First-principles data

potassium tetrabromoplatinate(II) in P4/mmm, tetragonal, Se replacing Br, doped with 12.5% selenium, biaxially strained by +2.4% in the ordered crystal's own (001) plane / DFT (PBE) / calculated largest eigenvalue gap in the neighborhood of the Fermi level: 0.806 eV / calculated energy of the lowest unoccupied state relative to the highest occupied state: 0.177 eV
t-hafnium oxide / HSE06 hybrid DFT / calculated largest eigenvalue gap in the neighborhood of the Fermi level: 6.322 eV / calculated energy of the lowest unoccupied state relative to the highest occupied state: 6.322 eV; vs observed: HfO2 (phase not stated): band gap 6.0 eV (gate oxide)
ordered Hf0.5Zr0.5GeO4 in I-4, tetragonal, neutral missing O atom (site 2 of 2), 24-atom supercell / DFT (PBEsol) / calculated largest eigenvalue gap in the neighborhood of the Fermi level: 2.704 eV / calculated energy of the lowest unoccupied state relative to the highest occupied state: 2.704 eV
HfSnO4 in P-421m, Er substituting for Hf, 1 in 4 / DFT (PBEsol) / calculated largest eigenvalue gap in the neighborhood of the Fermi level: 2.065 eV / calculated energy of the lowest unoccupied state relative to the highest occupied state: 0.000 eV